Computed values

Calculations on AlSnO₃ (space group No. 162) with PBEsol yield an average electron effective mass of 0.31 m₀.

Calculations on Ni₂GeO₆ (space group No. 12) with TM yield an average electron effective mass of 1.31 m₀.

With r2SCAN, we obtain for NaLiPbGeS₄ (space group No. 82) an average electron effective mass of 0.46 m₀.

Calculations on HfZr₄S₁₀ (space group No. 12) with rVV10 (remark: doubtful) yield an average electron effective mass of 0.67 m₀.